Simulation summary

Task: estimate the r2SCAN result for Ba3AgTa2O9 [#12] (remark: has imaginary modes; without LO-TO splitting).
Answer: highest Γ-point phonon frequency 828 cm-1

Q: What does r2SCAN give for GaMo4Se8 [F-43m] (remark: has imaginary modes; without LO-TO splitting)?
A: The highest Γ-point phonon frequency is 343 cm-1.

Q: What does r²SCAN+rVV10 give for MnNb2S6 [#12] (remark: without LO-TO splitting)?
A: The highest Γ-point phonon frequency is 417 cm-1.

Task: estimate the r2SCAN result for Ba2Nb5O9 [#123] (remark: without LO-TO splitting).
Answer: highest Γ-point phonon frequency 623 cm-1

Task: estimate the r2SCAN result for AgTa(PO4)2 [#12] (remark: has imaginary modes; without LO-TO splitting).
Answer: highest Γ-point phonon frequency 1268 cm-1

Task: estimate the r²SCAN+U result for KCrF3 [#12] (remark: without LO-TO splitting).
Answer: highest Γ-point phonon frequency 509 cm-1

Q: What does r2SCAN give for TiAl3-type HfGa3 (remark: without LO-TO splitting)?
A: The highest Γ-point phonon frequency is 225 cm-1.

Q: What does r2SCAN give for Sr(BF4)3 [P63/m] (remark: without LO-TO splitting)?
A: The highest Γ-point phonon frequency is 1020 cm-1.